LDA predicts that Ir7Si (Fm-3m) has an electronic DOS in a window of about ±0.4 eV centered on the Fermi energy of 0.830 states/eV per atom.

r²SCAN predicts that a substitutional Cd impurity at the Ag site in NaAgC2N2 (#166) (1 in 4) (remark: doubtful: the moment doesn't fit the electron count, so bands are partly filled on this k-mesh) has a computed largest energy gap near the Fermi level of 2.237 eV and a computed E_LUMO − E_HOMO of 0.000 eV.

r²SCAN predicts that Rb2SrSn2Se4 (#12) has an E_f of -1.23 eV/atom.

GGA-PBEsol gives a substitutional Ga impurity at the Sc site in ScInF4 (#2) (1 in 6) (remark: doubtful: it relaxed to a cell whose proportions differ from the given one's by over 8%) an energy of substitution of 5.20 eV.

HSE06 gives a substitutional Co impurity at the Fe site (3-fold site) in Fe5B2Si (#140) (1 in 20) an electronic DOS in a window of about ±0.4 eV centered on the Fermi energy of 0.281 states/eV per atom, an electron spin polarization in an energy window around E_F of -31.94 %, a total spin moment m_s of the cell of 49.34 μ_B and a highest spin magnetic moment among all atomic sites of 2.877 μ_B.

GGA-PBEsol predicts that the (311) surface of L12 Pd3Sn (Pm-3m) (7.2 Å film) has an electron work function of 4.65 eV.

GGA-PBEsol predicts that a substitutional Os impurity at the Fe site (next to 3 Co, 7 Fe and 4 Ga) in Fe4CoGa2 (#166) (1 in 16) (remark: doubtful) has a total spin moment m_s of the cell of 31.19 μ_B.

r²SCAN predicts that BaSrIrGa (#8) has a Debye characteristic temperature from elastic data of 114.8 K.

GGA-PBEsol predicts that a substitutional In impurity at the Pb site (site 1 of 2) in Pb3Cd2S5 (#12) (1 in 9) has an energy of substitution of 0.38 eV.

LDA predicts that Y4PdAg2Ga (#166) has an electronic DOS in a window of about ±0.4 eV centered on the Fermi energy of 0.704 states/eV per atom.

GGA-PBEsol gives the (001) surface of CoPt2 (Cmcm) (3.8 Å film) an electron work function of 5.51 eV.

r²SCAN predicts that a neutral native Mn interstitial in MnAu4Al2 (#139) (28-atom cell, from the pure elements) (remark: doubtful: it includes the strain energy of another functional's geometry) has an E_f of -0.44 eV.

PET-OMat-S (machine-learned potential) predicts that a substitutional Au impurity at the Pd site in CaPd4Ge2 (#136) (1 in 16) has an energy of substitution of 0.51 eV.

HSE06 gives the (100) surface of TiPd2Au4 (#12) (4.5 Å film) a computed band gap of 0.00 eV.

HSE06 gives a substitutional Ga impurity at the Ge site (4-fold site) in BaIrGe3 (#107) (1 in 15) an electronic DOS in a window of about ±0.4 eV centered on the Fermi energy of 0.363 states/eV per atom.

PET-OMAD-S (machine-learned potential) predicts that Ga5PNAs2Sb (#8) has an E_f of -0.20 eV/atom.

MACE-MPA-0 (machine-learned potential) predicts that SrCa3Ag3Pd (Pmm2) has a transverse wave speed c_T in a polycrystalline solid of 1.792 km s⁻¹ and a Debye characteristic temperature from elastic data of 200.9 K.

r2SCAN+SOC predicts that a substitutional Pb impurity at the Zr site in Sc2ZrN3 (#164) (1 in 4) has an energy of substitution of 7.76 eV.

mBEEF predicts that a substitutional C impurity at the O site (next to 2 Mg and 2 Ti) in karrooite (MgTi2O5) (1 in 30) has a total spin moment m_s of the cell of 2 μ_B and a highest spin magnetic moment among all atomic sites of 0.762 μ_B.

PBEsol+DMFT predicts that TbCoC (#131) has a maximum dynamically screened moment of a d shell in the paramagnetic state of 0.584 μ_B and a largest instantaneous d-electron local moment of 1.521 μ_B.

HSE06 gives Sr2RuRhSi2 (#115) (remark: doubtful: it relaxed to a cell whose proportions differ from the given one's by over 8%) a bulk modulus of 37 GPa.

LDA gives Ni2Zr2Ge3 (#63) (remark: doubtful: it includes the strain energy of another functional's geometry) an E_f of -0.66 eV/atom.

PET-MAD-S 1.6 (machine-learned potential) gives NbMoN2 (P63/mmc) a VRH shear modulus G of 187.7 GPa, a Young's modulus (Voigt–Reuss–Hill average) of 457.1 GPa, a C11 of 447.1 GPa, a C12 of 158.6 GPa, a C13 of 153.3 GPa and a C33 of 627.2 GPa.

vdW-DF predicts that the (11-20) surface of Zr2PbC MAX phase (8.4 Å film) has a computed band gap of 0.00 eV.

GGA-PBEsol predicts that a (100) film of YNi2Sb2 (about 9 Å thick (on the ordered crystal's own axes), with Pd for the outermost Ni) has an electronic DOS in a window of about ±0.2 eV centered on the Fermi energy of 0.600 states/eV per atom.

r²SCAN gives Ca5PdAg4 (#123) an electronic DOS in a window of about ±0.2 eV centered on the Fermi energy of 0.615 states/eV per atom.

r2SCAN+D3(BJ) gives a substitutional Na impurity at the In site (7-fold site) in Pd3In7 (#229) (1 in 28) an energy of substitution of 0.67 eV.

r2SCAN+SOC gives the (10-10) surface of Sc3RhIn3Sn2 (#189) (6.3 Å film) an electronic DOS in a window of about ±0.2 eV centered on the Fermi energy of 0.707 states/eV per atom.

MACE-MPA-0 (machine-learned potential) gives a substitutional Na impurity at the Sr site in SrCa2ZnN (#47) (1 in 6) an energy of substitution of 0.79 eV.

HSE06 predicts that the (100) surface of Zn2InAl2 (#139) (4.0 Å film) (remark: doubtful: it includes the strain energy of another functional's geometry) has a specific surface energy of 0.89 J/m².

mTASK predicts that Ga7AlP4As4 (P3m1) has a computed largest energy gap near the Fermi level of 1.880 eV and a computed E_LUMO − E_HOMO of 1.880 eV.

MACE-MPA-0 (machine-learned potential) predicts that Zr2V2Cu3AgGa8 (#42) has an E_f of -0.20 eV/atom.